DFT results

Task: estimate the HSE06 hybrid DFT result for D03 Fe3Al.
Answer: computed Eg 0.0 eV
Measurements on it find a band gap of 0 eV (metallic, no gap).

Task: estimate the TASK result for trigonal InSiO3 (P-31m, #162) (ε = -3% along [1-100], all other strain components zero).
Answer: computed Eg 3.6 eV

Q: What does TPSS give for orthorhombic Bi2SO6 (Cmce, #64)?
A: The computed Eg is 1.1 eV.

Q: What does HSE06 hybrid DFT give for monoclinic Sc8Pt4Cu2ZnCd (P2/m, #10) ((001) in-plane biaxial strain of -0.8%)?
A: The computed Eg is 0.0 eV.

Task: estimate the HSE06 hybrid DFT result for NiGe2SeTe2 (I4/mmm) (remark: not the ground state; doubtful).
Answer: computed Eg 0.0 eV

Q: What does HSE06 hybrid DFT give for hexagonal MgYPd (P-62m, #189)?
A: The computed Eg is 0.0 eV.

Task: estimate the r2SCAN meta-GGA result for MnSeO4 (Cmcm) (-1.5% biaxial strain in the (001) plane) (remark: doubtful).
Answer: computed Eg 1.1 eV

Q: What does LAK give for G-phase MnAl12 (at 10 gigapascals)?
A: The computed Eg is 0.0 eV.

Task: estimate the evGW0@r2SCAN result for Pb3ZnSSe3 (Amm2) (at 2 GPa).
Answer: computed Eg 0.7 eV

Q: What does HSE06 hybrid DFT give for trigonal K2PtC6N6 (P-31m, #162)?
A: The computed Eg is 7.3 eV.

Q: What does RS-DDH give for rhombohedral Ge2S3H2 (R-3, #148) (at 3 gigapascals)?
A: The computed Eg is 3.4 eV.

Task: estimate the HSE06 hybrid DFT result for monoclinic Sr3Ga2As4 (C2/c, #15) ((100) in-plane biaxial strain of -1.6%).
Answer: computed Eg 1.4 eV

Task: estimate the HSE06+D3 result for trigonal Sc2H2IBr3 (P3m1, #156).
Answer: computed Eg 3.1 eV

Q: What does HSE06+D3(BJ) give for orthorhombic C2H6Br5SeTa (Cmc21, #36)?
A: The computed Eg is 2.9 eV.

Q: What does SCAN give for BiNbO4 (I41/a)?
A: The computed Eg is 3.2 eV.
As measured, BiNbO4 (phase not stated) has a band gap of 2.6 eV.

Task: estimate the WC result for orthorhombic SiS2.
Answer: computed Eg 2.9 eV

Q: What does HSE06 hybrid DFT give for rhombohedral BeHg3S2Se2 (R3m, #160)?
A: The computed Eg is 0.5 eV.

Task: estimate the OFR2 result for cubic HfWMn4 (F-43m, #216).
Answer: computed Eg 0.0 eV

Q: What does HSE06+D3(BJ) give for triclinic C5H4N2O3S2 (P-1, #2)?
A: The computed Eg is 3.2 eV.

Q: What does HLE17 give for monoclinic Ba5N2SeS (Cm, #8)?
A: The computed Eg is 1.5 eV.

Task: estimate the HSE06 hybrid DFT result for Mg2SnSiAs4 (I-4) (+2% biaxial strain in the (100) plane, other dimensions held).
Answer: computed Eg 1.7 eV

Task: estimate the HSE06 hybrid DFT result for orthorhombic Sn2Ge5Si (Pmm2, #25).
Answer: computed Eg 0.3 eV

Q: What does DFT-LDA give for orthorhombic SnGe5Pb2 (Pmm2, #25) (uniaxial [001] strain of -2.25%)?
A: The computed Eg is 0.0 eV.

Q: What does ωB97X give for rhombohedral TiRuO3 (R3c, #161)?
A: The computed Eg is 5.9 eV.